With r2SCAN, we obtain for tetragonal Ba3CaN2O (P4/mmm) (remark: doubtful: it includes the strain energy of another functional's geometry) a ΔEf of -1.09 eV/atom.
Calculations on hexagonal Co5Cu (P-62m) (+3.6% uniaxial strain along [1-100], other dimensions held) with PBEsol yield an average DOS within approximately ±0.2 eV of the Fermi level of 0.771 states/eV per atom, a spin polarization near the Fermi level of -60.00 %, a maximum local spin moment of 1.722 μ_B and an energy relative to the unstrained structure of 12.97 meV/atom.